When a neutral V(Ga) center in orthorhombic RuNiGaAl in Pmmm, No. 47 (32-atom supercell) is calculated with r²SCAN, the near-Fermi-level density of states (DOS, window half-width ≈ 0.4 eV) is 0.247 states/eV per atom.

We ran HSE06 on monoclinic Hf2PdNiSi4 in Pm, No. 6 and found that its near-Fermi-level density of states (DOS, window half-width ≈ 0.4 eV) is 0.374 states/eV per atom.

We ran PBEsol on hexagonal HfNbCS in P-6m2, No. 187 and found that its near-Fermi-level density of states (DOS, window half-width ≈ 0.2 eV) is 0.337 states/eV per atom, its G_Hill is 129.3 GPa, its isotropic Young's modulus in the Voigt–Reuss–Hill (VRH) scheme is 320.4 GPa, its C11 is 349.8 GPa, its C12 is 104.3 GPa and its C13 is 144.5 GPa.

When a neutral V(Ir) center (next to 10 Ir and 2 Zn) in cubic Ir7Zn in Fm-3m, No. 225 (in the zinc-rich limit, using a cell of 32 atoms) is calculated with PET-MAD-S 1.6 (machine-learned potential), the formation energy E_f is 1.36 eV.

When a (101) slab of tetragonal Y3Ge2 in P4/mbm, No. 127 (d_slab = 5.5 Å) is calculated with r2SCAN+SOC (remark: doubtful: it includes the strain energy of another functional's geometry), the γ_surf is 1.44 J m-2.

When Cd2Hg2ZnSe5 in Cm is calculated with PBEsol+D3 (remark: doubtful: it includes the strain energy of another functional's geometry), the heat of formation is -0.38 eV per atom.

When tetragonal TaVRh6 in P4/mmm, No. 123 is calculated with HSE12s, the near-Fermi-level density of states (DOS, window half-width ≈ 0.4 eV) is 0.392 states/eV per atom.

When tetragonal NbPd12Al3 in P4/mmm, No. 123 is calculated with MS1, the near-Fermi-level density of states (DOS, window half-width ≈ 0.4 eV) is 0.537 states/eV per atom.

We ran HSE06 on monoclinic Cd2Hg2ZnS5 in Cm, No. 8 and found that its a-axis lattice constant is 13.61 Å, its unit-cell edge length b is 4.096 Å, its lattice constant c is 10.07 Å, its mass per unit volume is 5.771 g/cm³, its mean nearest-neighbour distance is 2.475 Å and its angle between the a and c axes of the conventional cell is 119.2 degrees.

We ran PET-OMat-S (machine-learned potential) on tetragonal YInBi2 in P4/mmm, No. 123 and found that its volume is 30.1 Å³ per atom.

When the (11-20) surface of Sc4PtNi3 in R-3m (6.7 Å film) is calculated with r²SCAN, the computed Eg is 0.00 eV.

We ran HSE06 on a (111) slab of L12 VRh3 (d_slab = 4.3 Å) (remark: doubtful: it includes the strain energy of another functional's geometry) and found that its γ_surf is 2.41 J m-2.

When SrCa2Cr3Ni3P6 in F222 is calculated with MACE-MPA-0 (machine-learned potential), the polycrystalline transverse sound velocity is 2.504 km/s and the ΘD (elastic) is 326.5 K.

When a (100) slab of tetragonal Hf2Zn in I4/mmm, No. 139 (d_slab = 11.2 Å) is calculated with PBEsol, the WF is 3.75 eV.

When β-Al2TiO5 in Cmcm is calculated with MACE-MPA-0 (machine-learned potential), the heat of formation is -3.18 eV per atom. In the lab, Al2TiO5 (Cmcm) shows a formation enthalpy of -3.4014 eV/atom (298 K).

We ran r2SCAN+D3(BJ) on Se substituting for Te in 1T-TiTe2 in P-3m1 (1 in 18) and found that its near-Fermi-level density of states (DOS, window half-width ≈ 0.4 eV) is 0.448 states/eV per atom.

We ran optB86b-vdW on a Ta(Hf) center (site 2 of 2) in rhombohedral HfAs in R3m, No. 160 (1 out of 14) (remark: doubtful: it includes the strain energy of another functional's geometry) and found that its substitution energy E_sub is 1.58 eV.

We ran PBEsol on a neutral Fe-on-Ti antisite (site 2 of 2) in Ti3FePd12 in P-6m2 (48-atom cell, from the pure elements) and found that its formation energy E_f is 2.62 eV.

We ran OFR2 on orthorhombic Hf2TiNi4Si4 in Immm, No. 71 and found that its near-Fermi-level density of states (DOS, window half-width ≈ 0.4 eV) is 0.411 states/eV per atom.

We ran r2SCAN+D3(BJ) on orthorhombic Al2B3As3Sb2 in Imm2, No. 44 and found that its volume is 18.9 Å³ per atom.

When triclinic Li2AlGaSeTe3 in P1, No. 1 is calculated with HSE06, the computed Eg is 2.73 eV.

We ran HISS on trigonal Cs2Sb2Al2O7 in P-3m1, No. 164 and found that its computed Eg is 5.18 eV.

We ran PBEsol on a Ga(Ge) center in tetragonal zinc germanium diarsenide in P-4m2, No. 115 (1 out of 8) (remark: doubtful) and found that its near-Fermi-level density of states (DOS, window half-width ≈ 0.4 eV) is 0.213 states/eV per atom.

When a neutral Se vacancy (site 2 of 4) in KLaGeSe4 in P21 (28-atom cell) is calculated with r2SCANh, the computed maximum bandgap in the neighbourhood of the Fermi energy is 2.490 eV and the computed energy gap between occupied and unoccupied states is 2.490 eV.

When cubic Ca6Mg2O in Fm-3m, No. 225 is calculated with MACE-MPA-0 (machine-learned potential), the longitudinal sound velocity vl (polycrystalline) is 4.915 km/s, the polycrystalline transverse sound velocity is 2.622 km/s and the ΘD (elastic) is 279.2 K.

When a neutral O(i) center in trigonal CsTiO6I in P312, No. 149 (27-atom supercell) is calculated with r2SCAN+D3(BJ), the computed maximum bandgap in the neighbourhood of the Fermi energy is 2.441 eV and the computed energy gap between occupied and unoccupied states is 2.441 eV.

When a (10-11) slab of rhombohedral Ir4Rh in R-3m, No. 166 (d_slab = 9.3 Å) is calculated with vdW-DF-C09, the computed Eg is 0.00 eV.

When a Mo(Ru) center in tetragonal YMnRuC2 in I-4m2, No. 119 (1 out of 5) is calculated with PBEsol, the substitution energy E_sub is 0.54 eV.

When monoclinic NbWCl8 in C2, No. 5 is calculated with r2SCAN+rVV10, the near-Fermi-level density of states (DOS, window half-width ≈ 0.4 eV) is 0.377 states/eV per atom.

We ran vdW-DF2 on a (100) slab of tetragonal La2ReO5 in I4/m, No. 87 (d_slab = 8.9 Å) and found that its electron affinity (EA) is 2.12 eV.

We ran HSE06+D3(BJ) on a Ta(Hf) center in hexagonal hafnium(IV) telluride in P63mc, No. 186 (1 out of 8) (remark: doubtful) and found that its near-Fermi-level density of states (DOS, window half-width ≈ 0.4 eV) is 0.213 states/eV per atom.

When a (110) slab of tetragonal RuIr2NiAl4 in P4mm, No. 99 (d_slab = 10.5 Å) is calculated with optB86b-vdW, the computed Eg is 0.00 eV.